When K2SrCd2Te4 [C2/m, #12] is calculated with PET-OMat-S (machine-learned potential), the E_form is -0.97 eV atom⁻¹. When ordered Sn0.25Ge0.75S0.25Te0.25Se0.5 [Aem2, #39] is calculated with r²SCAN (remark: doubtful: it includes the strain energy of another functional's geometry), the E_form is -0.15 eV atom⁻¹. We ran MACE-MPA-0 (machine-learned potential) on ZrMoN2 [P4/mmm] and found that its E_form is -0.97 eV atom⁻¹. When La2GaAl2Sn [P-6m2, #187] is calculated with HSE (remark: doubtful: it includes the strain energy of another functional's geometry), the E_form is -0.72 eV atom⁻¹.